First-principles data

Crystal, Space group, Case, Functional, Remark, Result, lab value
PbPSe3, P21/c, "I substituting for Se (site 1 of 3), 1 in 24", MACE-MPA-0 (machine-learned potential), -, substitution energy 0.0 eV, -
K2Na3Br5, I4/mmm, "Cs substituting for K, 1 in 10", DFT-r2SCAN, -, lattice parameter a 4.487 angstrom; unit-cell edge length c 30.99 angstrom; average distance from the dopant site to its 6 nearest neighbors 3.398 angstrom; volume change per atom 1.986 %, -
ordered GaTe0.5S0.5, -, two-dimensional crystal, vdW-DF-cx, -, valence band maximum below the vacuum level 5.5 eV, -
K2Se, I4/mmm, "Bi_Se center, +1.5% biaxial strain in the (001) plane, 1/8 doping", DFT-PBEsol, -, theoretical largest eigenvalue gap in the neighborhood of the Fermi level 1.011 eV; theoretical energy gap between occupied and unoccupied states 0.000 eV, -
CsRbS3, Cmc2_1, -, PBEsol+D3, -, effective mass of electrons 0.59 m_0, -
SbSI, P2_1/m, -, GW (G0W0@PBE), -, theoretical energy band gap 2.0 eV, "SbSI (phase not stated): optical gap 1.95 eV (single crystal, light polarized perpendicular to spontaneous polarization, optical absorption)"
bcc W, -, "(110) surface, d_slab = 6.7 Å", LDA+SOC, doubtful: it includes the strain energy of another functional's geometry, E_surf 3.8 J m⁻², "W (bcc, Im-3m): mean surface energy 2.8 J/m²"
CaBi2, Cmcm, "(001) surface, d_slab = 9.0 Å", DFT-PBEsol, -, work function 3.6 eV, -
L10 NiFe, P4/mmm, "(110) surface, d_slab = 7.1 Å", DFT-PBE, -, average nearest-neighbour interatomic distance 2.470 angstrom; slab thickness between the outermost nuclei 5.288 angstrom; minimum atomic pair distance r_min 2.462 angstrom, -
ordered Mg0.5Zn0.5Te, P-4m2, "Ga_Zn center, 1/8 substitution", DFT-PBEsol, "doubtful: the moment doesn't fit the electron count, so bands are partly filled on this k-mesh", theoretical largest eigenvalue gap in the neighborhood of the Fermi level 1.081 eV; theoretical energy gap between occupied and unoccupied states 0.000 eV, -
Zr2GeSiO8, Pm, -, DFT-PBE, -, V/N 11 Å3/atom, -
Ag3AsO4, P-43n, -, DFT-PBEsol, -, density of electronic states g(E) within roughly 0.4 eV on either side of the Fermi level 0.322 states/eV per atom, -